{"formula": "TaNiAu2", "sg": "P4mm", "xc": "DFT-r2SCAN", "volume [Å³/atom]": 15.7}
{"formula": "ordered Ba0.5Sr0.5AuAs", "sg": "P-3m1", "xc": "r²SCAN+rVV10", "mean Bader basin volume (Ba) [Å³]": 26.1, "mean Bader basin volume (Sr) [Å³]": 18.6, "mean Bader basin volume (Au) [Å³]": 27.4, "mean Bader basin volume (As) [Å³]": 27.1}